First-principles data

Formula & Space group & Theory & Result \\
\hline
tetragonal Pd$_{4}$Zn$_{2}$GaSn & P4/mmm, no. 123 & DFT-r2SCAN & absorption cross section per particle volume (C$_{abs}$/V) for a small sphere immersed in water, 400 to 700 nm 30 μm²/μm³; absorption cross section per particle volume (C$_{abs}$/V) for a small sphere immersed in water, 700 to 1350 nm 2.9 μm²/μm³ \\
Ni2Fe3Ti(PO4)6 & R3 & DFT-HSE06 & calculated E$_{g}$ 0.00 eV \\
triclinic C$_{16}$H$_{17}$NO$_{5}$ & P-1, no. 2 & r2SCAN+rVV10 & formation energy -0.32 eV per atom \\
monoclinic Sc$_{2}$PtGe & P2$_{1}$/m, no. 11 & DFT-r2SCAN & 3d-projected electron count per Sc site in the occupied bands 1.8; barycentre of the filled part of the Sc 3d band referenced to the Fermi energy -2.33 eV; 5d-projected electron count per Pt site in the occupied bands 8.9; barycentre of the filled part of the Pt 5d band referenced to the Fermi energy -3.88 eV; 4s-projected electron count per Ge site in the occupied bands 1.5; barycentre of the filled part of the Ge 4s band referenced to the Fermi energy -8.77 eV \\